First-principles data

Crystal & Case & Theory & Remark & Result \\
\hline
amorphous Ga-Zn oxide (Ga:Zn = 2:1) & O atom (bonded to 1 Ga and 2 Zn at 1.82 to 2.03 Å), defect-free, quenched sample 6 & DFT-r2SCAN & such values missed their lab check; a learned potential made the glass & C_Q(¹⁷O) 5.34 MHz; EFG tensor asymmetry 0.55 \\
amorphous In-Zn oxide (In:Zn = 1:2) & O atom (bonded to 1 In and 2 Zn; 3.33 Å from the defect) at an O vacancy holding one H (charge -1; as H on metal; the missing O was bonded to 5 Zn; nearest metals Zn at 1.8 Å, Zn at 1.9 Å, Zn at 2.1 Å, Zn at 2.2 Å and Zn at 2.3 Å) & DFT-r2SCAN & such values missed their lab check; a learned potential made the glass; it may ionize in a larger cell; metals trap two of the electrons, and in HSE06 such forms are almost never as stable as charge +1 & C_Q(¹⁷O) 4.80 MHz; EFG tensor asymmetry 0.37 \\
a-InGaO (In:Ga = 1:2) & O atom (bonded to 1 In and 2 Ga; 3.46 Å from the defect) at an O vacancy holding one H (charge -1; as H on metal; the missing O was bonded to 3 Ga; nearest metals Ga at 1.9 Å, Ga at 2.1 Å, Ga at 2.4 Å, Ga at 2.7 Å and Ga at 3.4 Å) & DFT-r2SCAN & such values missed their lab check; a learned potential made the glass; it may ionize in a larger cell; metals trap two of the electrons, and in HSE06 such forms are almost never as stable as charge +1; the sign means little, as η is near 1 & C_Q(¹⁷O) 5.04 MHz; EFG tensor asymmetry 0.98 \\
a-InZnO (In:Zn = 2:1) & O atom (bonded to 2 In and 2 Zn; to 3 In and 1 Zn without the defect; 2.08 Å from the defect) at an O vacancy (charge +2; the missing O was bonded to 2 In and 1 Zn; nearest metals Zn at 1.5 Å, In at 2.1 Å, Zn at 2.7 Å, In at 2.9 Å and Zn at 3.1 Å) & HSE06 on r2SCAN geometries & such values missed their lab check; a learned potential made the glass & C_Q(¹⁷O) 3.91 MHz \\